Compound	Case	Theory	Remark	ΔRA relative to the clean boundary [fΩ m²]	Resistance–area product (RA) [fΩ m²]	Mean reflection coefficient for electrons [%]	Area-normalised Landauer conductance, G/A [×10¹⁵ S/m²]
C at the Σ5 (310)[001] symmetric tilt grain boundary in fcc Ir	interstitial impurity, 4.28 impurity atoms per nm²	PBEsol + spin-orbit coupling + Landauer transport	the same calculation in r2SCAN missed its lab check on pure metals' clean boundaries; the functionals differ widely on the added resistance; may not be converged	0.022	0.848	62.3	0.7346